{"formula": "β-Si3N4", "sg": "P63/m", "case": "Hf on Si's site next to Mg on Si's site, charge -2, atom: Mg with 4 N at 1.92 to 1.98 Å, part of the defect", "xc": "HSE06 ΔSCF on r2SCAN geometries", "remark": "such values missed their lab check, which had only other elements; the frozen core may make Mg's shifts 10 to 20% too large", "Mg 2p XPS chemical shift vs. Mg on the Si site (q = -2) [eV]": 0.14}